Crystal; Case; Functional; Remark; TS energy shift, covered minus clean surface, gas-referenced [eV]
surface reaction CH₃CH(CH₃)OH_ads → CH₃C(CH₃)OH_ads + H_ads on Ru(0001) with 2.9 × 10¹⁴ cm⁻² of preadsorbed CH₂CHCH₂; 1.02 nm² cell; optB88-vdW//rev-vdW-DF2; "the same calculation in rev-vdW-DF2 missed its lab check on clean surfaces' barriers; it binds differently on the clean surface"; 0.32
SiH(CH₃)₃* → SiH(CH₃)₂* + CH₃* on Mo(110) precovered with 10.7 F atoms/nm²; 1.12 nm² cell; rev-vdW-DF2; "this method missed its lab check on clean surfaces' barriers; the layer has a lower arrangement that the search missed; the layer rearranges into a higher form than its reference, and a lower one may exist; only an estimate, as no saddle converged; the clean surface's value is doubtful"; 0.07
surface reaction CH₃CH(CH₃)OH* → CH₃CH(CH₂)OH* + H* over Ir(111) in the presence of 3.1 adsorbed acac groups per nm²; 1.61 nm² cell, acac: acetylacetonate; RPBE//rev-vdW-DF2; "the layer has a lower arrangement that the search missed; the layer rearranges into a higher form than its reference, and a lower one may exist; the search may have missed a lower arrangement of the layer; it binds differently on the clean surface; the clean surface's cell may differ in width"; 1.89
the reaction RhCl(PF3)2* + Si* → Rh(PF3)2* + SiCl* on Rh(211) precovered with 4.5 Si per nm²; 1.78 nm² cell; RPBE//rev-vdW-DF2; "the clean surface was searched harder than the layer; the clean surface's cell may differ in width"; -0.02
SiH₂I₂* → SiHI₂* + H* on Co-precovered Co/Si-terminated CoSi(100) (20.5 Co/nm²); 1.17 nm² cell; optB88-vdW//rev-vdW-DF2; "the same calculation in rev-vdW-DF2 missed its lab check on clean surfaces' barriers; the saddle is mainly another motion than the bond's breaking; it binds differently on the clean surface; the clean surface's value is doubtful; further bonds break past the saddle"; 0.47